TbFeO₃(01-12) (R-3, rhombohedral)
functional: r2SCAN+U
specific surface energy: 1.1 J/m²